LDA+U predicts that a neutral Ba vacancy defect (9-fold site) in Ba₃LaFe₂O₉ (barium lanthanum iron oxide) (P-3m1) (30-atom simulation cell) has a DOS within ~0.4 eV of EF of 0.363 states/eV per atom, a spin polarization around the Fermi energy of 17.97 %, a total spin moment per cell of 12.32 μB and a largest local magnetic moment (spin contribution) of 2.928 μB.
DFT-PBEsol predicts that S-site As (next to 2 Mo and 1 V) in a sheet of MoVS₄ (molybdenum vanadium sulfide) (1-in-24 replacement) has a DOS within ~0.4 eV of EF of 0.548 states/eV per atom.
DFT-r2SCAN predicts that intermetallic Ru₂CuAl (P4/mmm) has a DOS within ~0.4 eV of EF of 0.830 states/eV per atom.
HISS predicts that InRuCo₂C (indium ruthenium cobalt carbide) (Cmmm) has a DOS within ~0.4 eV of EF of 0.190 states/eV per atom, a spin polarization around the Fermi energy of 26.99 % and a largest local magnetic moment (spin contribution) of 1.620 μB.
DFT-PBEsol predicts that a neutral Zr-on-vanadium antisite in intermetallic Zr₂V₃W (R-3m) (24-atom simulation cell) has a DOS within ~0.4 eV of EF of 1.323 states/eV per atom.
DFT-HSE06 gives Hg substituting for Au (site 1 of 2) in Au3Ag12Cu (P4/mmm) (1 in 6) a DOS within ~0.4 eV of EF of 0.245 states/eV per atom.
DFT-HSE06 predicts that Ru7IrSi8 (Fmmm) (remark: doubtful) has a DOS within ~0.4 eV of EF of 0.154 states/eV per atom.
DFT-r2SCAN gives Cu-site Ir in CaCuO₂ (calcium copper oxide) (P4/mmm) (1-in-8 replacement) a DOS within ~0.4 eV of EF of 0.139 states/eV per atom, a spin polarization around the Fermi energy of -55.87 % and a total spin moment per cell of 2.105 μB.
AM05 predicts that AgCu2Al5 (Cm) has a DOS within ~0.4 eV of EF of 0.290 states/eV per atom.
DFT-r2SCAN gives Ti-site Mn in intermetallic Ti₆Rh₇Al₁₆ (Fm-3m) (1-in-6 replacement) a DOS within ~0.4 eV of EF of 0.392 states/eV per atom.
DFT-PBEsol gives a neutral Rh vacancy defect in intermetallic FeRhPdZn (F-43m) (32-atom simulation cell) a DOS within ~0.4 eV of EF of 0.780 states/eV per atom, a spin polarization around the Fermi energy of -68.69 %, a total spin moment per cell of 31.08 μB and a largest local magnetic moment (spin contribution) of 3.232 μB.
DFT-r2SCAN gives CsAgF₃ (cesium silver fluoride) (I4/mcm) a DOS within ~0.4 eV of EF of 0.255 states/eV per atom.
DFT-HSE06 predicts that a neutral S vacancy defect (next to 3 Mg and 3 Y) in MgY₂S₃ (magnesium yttrium sulfide) (P-3m1) (24-atom simulation cell) has a DOS within ~0.4 eV of EF of 0.234 states/eV per atom.
DFT-r2SCAN gives CrCoP (chromium cobalt phosphide) (Pnma) a DOS within ~0.4 eV of EF of 0.842 states/eV per atom, a spin polarization around the Fermi energy of 43.91 % and a largest local magnetic moment (spin contribution) of 2.277 μB.
vdW-DF-cx gives BaLaAl₂Ge₂ (barium lanthanum aluminum germanide) (P-3m1) a DOS within ~0.4 eV of EF of 0.447 states/eV per atom.
DFT (LDA) predicts that a neutral Ca-on-Ge antisite (3-fold site) in CaZnGe (calcium zinc germanide) (P31m) (27-atom simulation cell) has a DOS within ~0.4 eV of EF of 0.317 states/eV per atom.
DFT-r2SCAN predicts that Sc₃HfN₄ (scandium hafnium nitride) (Cmmm) has a DOS within ~0.4 eV of EF of 0.156 states/eV per atom.
DFT-PBEsol gives Ti7Co3 (P63mc) a DOS within ~0.4 eV of EF of 1.238 states/eV per atom.
MS2 predicts that a 2D sheet of TaS₂ (tantalum sulfide) (remark: doubtful: the cell's symmetry or starting geometry may have kept it from a lower structure) has a DOS within ~0.4 eV of EF of 0.625 states/eV per atom.
DFT (LDA) gives Co substituting for Pd in PdSe2 (Pa-3) (12.5% Co) a DOS within ~0.4 eV of EF of 0.590 states/eV per atom.
vdW-DF-C09 gives Hf₃ZrTaS₆Se₄ (Cm) a DOS within ~0.4 eV of EF of 0.271 states/eV per atom.
DFT-PBEsol gives a neutral Ca vacancy defect in intermetallic CaLaNi₄In₂ (Pmm2) (32-atom simulation cell) a DOS within ~0.4 eV of EF of 0.799 states/eV per atom.
DFT-PBEsol gives a neutral N vacancy defect in Mg₂La₂Sb₂N (I4/mmm) (35-atom simulation cell) a DOS within ~0.4 eV of EF of 0.370 states/eV per atom.
DFT-r2SCAN gives a neutral W vacancy defect (next to 8 Al and 4 Cu) in intermetallic W₃MoCu₂Al₁₀ (P4/mmm) (32-atom simulation cell) a DOS within ~0.4 eV of EF of 0.207 states/eV per atom.